First-principles data

Co2 Pt1(110) [I4/mmm, No. 139], 3.7 Å thick film by HISS => net spin moment 1.6 μB per atom
Al2 Co1 Cu2(110) [I4mm, No. 107], 4.2 Å thick film by HISS => net spin moment 0.4 μB per atom